Calculated properties

formula	space group	case	theory	atomic volume [Å³/atom]
tetragonal CSe2	P42/mnm	optimized at 2 GPa from an initial P42/mnm cell	DFT-LDA	23